Calculated properties

According to DFT-LDA, Sc2O3 (P-3m1, trigonal) has a relative energy vs. the R-3c polymorph of 62.66 meV per atom.
According to LAK, N (P63/mmc, hexagonal) (remark: doubtful: it includes the strain energy of another functional's geometry) has a relative energy vs. the R-3c polymorph of 12.02 meV per atom.
According to hybrid DFT (HSE06), CO2 (P42/mnm, tetragonal) (relaxed from P41212) (remark: doubtful: it includes the strain energy of another functional's geometry) has a relative energy vs. the R-3c polymorph of -1.98 meV per atom.
At the MACE-MPA-0 (machine-learned potential) level, CSe2 (P63/mmc, hexagonal) (remark: doubtful: it includes the strain energy of another functional's geometry) shows a relative energy vs. the R-3c polymorph of 912.5 meV per atom.
According to WC, beta-Ga2O3 (C2/m, monoclinic) (remark: doubtful: it includes the strain energy of another functional's geometry) has a relative energy vs. the R-3c polymorph of 44.86 meV per atom.
At the AM05 level, Ni3C (Pnma) (remark: doubtful: it includes the strain energy of another functional's geometry) shows a relative energy vs. the R-3c polymorph of 7.92 meV per atom.